{"compound": "Mn2GaAlIn2", "space_group": "P4mm", "method": "MACE-MPA-0 (machine-learned potential)", "remark": "not the ground state", "lowest optical phonon at the zone centre (negative if imaginary) [cm⁻¹]": 72.38}
{"compound": "AgIn", "space_group": "#187", "system": "+1.5% uniaxial strain along [11-20]", "method": "PBE", "lowest optical phonon at the zone centre (negative if imaginary) [cm⁻¹]": 64.82}
{"compound": "O5PSb", "space_group": "#9", "method": "PBE", "lowest optical phonon at the zone centre (negative if imaginary) [cm⁻¹]": 47.51}
{"compound": "HfZr3O8", "space_group": "P2", "method": "SevenNet-0 (machine-learned potential)", "lowest optical phonon at the zone centre (negative if imaginary) [cm⁻¹]": 104.8}
{"compound": "Pb2Ga", "space_group": "I4/mmm", "method": "PBEsol", "lowest optical phonon at the zone centre (negative if imaginary) [cm⁻¹]": 35.36}
{"compound": "ordered Si0.5Ge0.5", "space_group": "#166", "system": "+3% biaxial strain in the (10-10) plane", "method": "Tersoff (force field)", "lowest optical phonon at the zone centre (negative if imaginary) [cm⁻¹]": 142.8}
{"compound": "Ta3NbC4", "space_group": "Pm-3m", "system": "+1.6% biaxial strain in the (001) plane", "method": "PBE", "lowest optical phonon at the zone centre (negative if imaginary) [cm⁻¹]": 135.4}
{"compound": "Ge3SSe2", "space_group": "P-3m1", "method": "PBE", "lowest optical phonon at the zone centre (negative if imaginary) [cm⁻¹]": -102.2}
{"compound": "GaN8Sc5Y2", "space_group": "#123", "method": "r²SCAN", "lowest optical phonon at the zone centre (negative if imaginary) [cm⁻¹]": -167.8}
{"compound": "gallium(II) sulfide", "system": "sheet", "method": "PET-OMat-S+D3(BJ) (machine-learned potential)", "lowest optical phonon at the zone centre (negative if imaginary) [cm⁻¹]": 68.76}
{"compound": "C8Mo3Si5", "space_group": "#156", "method": "PET-MAD-S 1.6 (machine-learned potential)", "lowest optical phonon at the zone centre (negative if imaginary) [cm⁻¹]": 60.25}
{"compound": "CaF2-type nickel disilicide", "system": "-4.5% uniaxial strain along [001]", "method": "GFN1-xTB (tight binding)", "lowest optical phonon at the zone centre (negative if imaginary) [cm⁻¹]": 146.5}
{"compound": "disilicon dinitride oxide", "space_group": "#36", "method": "PBEsol", "lowest optical phonon at the zone centre (negative if imaginary) [cm⁻¹]": 177.8}
{"compound": "RuO2", "space_group": "P42/mnm", "system": "at 6 GPa", "method": "PET-OMat-S (machine-learned potential)", "lowest optical phonon at the zone centre (negative if imaginary) [cm⁻¹]": 195.0}
{"compound": "Al2InN4Sc", "space_group": "#82", "system": "-1% biaxial strain in the (001) plane", "method": "PBE", "lowest optical phonon at the zone centre (negative if imaginary) [cm⁻¹]": 181.6, "mean electronic relative permittivity": 5.991, "long-wavelength refractive index (mean over directions)": 2.448, "birefringence (extraordinary less ordinary index)": -0.056}
{"compound": "BaSrO2", "space_group": "R-3m", "method": "LDA", "lowest optical phonon at the zone centre (negative if imaginary) [cm⁻¹]": 82.86, "mean electronic relative permittivity": 4.207}
{"compound": "Cu4OS", "space_group": "#215", "system": "-2% uniaxial strain along [111]", "method": "PBEsol", "lowest optical phonon at the zone centre (negative if imaginary) [cm⁻¹]": -26.47}
{"compound": "ordered Ge0.8Si0.2", "space_group": "#119", "method": "PET-OMat-S (machine-learned potential)", "lowest optical phonon at the zone centre (negative if imaginary) [cm⁻¹]": 64.17}
{"compound": "Cd2SeTe", "space_group": "P3m1", "system": "+1.6% biaxial strain in the (0001) plane, other dimensions held", "method": "PET-OMat-S (machine-learned potential)", "lowest optical phonon at the zone centre (negative if imaginary) [cm⁻¹]": 33.80}
{"compound": "ordered GeS0.5Te0.5", "space_group": "#6", "method": "PBE", "lowest optical phonon at the zone centre (negative if imaginary) [cm⁻¹]": 56.89}
{"compound": "NbNiAl2", "space_group": "I-4m2", "system": "+3% biaxial strain in the (001) plane", "method": "PBEsol", "lowest optical phonon at the zone centre (negative if imaginary) [cm⁻¹]": 117.7}
{"compound": "ferroelectric LiNbO3", "space_group": "R3c", "system": "-1.5% uniaxial strain along [11-20]", "method": "PET-OMAD-S (machine-learned potential)", "lowest optical phonon at the zone centre (negative if imaginary) [cm⁻¹]": 153.3}
{"compound": "YInB2N4", "space_group": "Cm", "system": "at 10 GPa", "method": "MACE-MPA-0 (machine-learned potential)", "lowest optical phonon at the zone centre (negative if imaginary) [cm⁻¹]": 96.48}
{"compound": "HgMg2S2Se", "space_group": "Imm2", "method": "SevenNet-0+D3(BJ) (machine-learned potential)", "lowest optical phonon at the zone centre (negative if imaginary) [cm⁻¹]": 47.36}